| crystal | case | functional | remark | result |
|---|---|---|---|---|
| NaTaO3 perovskite | (111) film at 0% biaxial strain, space group Pnma, pseudocubic axes a ≤ b ≤ c | GGA-PBEsol | the same calculation in r2SCAN+rVV10 missed its lab check; functionals give different space groups; r2SCAN+rVV10 missed a lab check of how strain shifts anatase's soft mode; the soft mode is very sensitive to the pseudopotentials | soft phonon frequency for polarization along a 86 cm-1; polar soft-mode frequency ωSM along b 86 cm-1; ω_soft (E ∥ c) 93 cm-1; soft-mode dielectric strength normalised to the sum over all polar phonons (E ∥ a) 0.81; soft-mode fraction of the ionic dielectric tensor component ε_ion,bb 0.81; ratio of the soft-mode dielectric strength to the ionic permittivity along c 0.91 |
| SrTiO3 in the perovskite structure with 6 Ba and 6 Hf substituting for Sr and Ti, respectively, per 8 f.u. | SG Cm, 1 SQS, stress = 0, pseudocubic a ≤ b ≤ c | DFT-LDA | the same calculation in r2SCAN+rVV10 missed its lab check; the cell is polar, so this may be a frozen ferroelectric's response; omits the quantum motion that keeps real SrTiO3 non-polar | soft phonon frequency for polarization along a 168 cm-1; polar soft-mode frequency ωSM along b 168 cm-1; ω_soft (E ∥ c) 69 cm-1; soft-mode dielectric strength normalised to the sum over all polar phonons (E ∥ a) 0.16; soft-mode fraction of the ionic dielectric tensor component ε_ion,bb 0.16; ratio of the soft-mode dielectric strength to the ionic permittivity along c 0.17 |
| (100)-oriented anatase TiO2/SiO2 superlattice | 2 and 1 cation planes in turn, stress-free, space group P1, the ideal anatase cell's axes | r2SCAN+rVV10 | this method missed its lab check | soft phonon frequency for polarization along a 280 cm-1; polar soft-mode frequency ωSM along b 154 cm-1; ω_soft (E ∥ c) 330 cm-1; soft-mode dielectric strength normalised to the sum over all polar phonons (E ∥ a) 0.24; soft-mode fraction of the ionic dielectric tensor component ε_ion,bb 0.21; ratio of the soft-mode dielectric strength to the ionic permittivity along c 0.09 |
| Y-doped anatase TiO2 with 2 Y substituting for Ti and 1 oxygen vacancy per 8 formula units | minimum-energy configuration among those examined, symmetry P1, at zero applied stress, ideal anatase axes ordered a ≤ b | r2SCAN+rVV10 | this method missed its lab check; the anatase cell is probably only metastable; the anatase cell may be better seen as another phase, as it has trigonal-prismatic sites; the anatase cell is partly reconstructed | soft phonon frequency for polarization along a 512 cm-1; soft-mode dielectric strength normalised to the sum over all polar phonons (E ∥ a) 0.13 |